Computed values

CH3C(O)CHCHCHCH/Rh(211) adsorption system | rev-vdW-DF2 | shortest adsorbate-to-substrate C–Rh bond distance: 2.03 Å | shortest adsorbate-to-substrate O–Rh bond distance: 2.03 Å | d_max(C-C) within the adsorbate: 1.50 Å | intra-adsorbate C–O bond length: 1.32 Å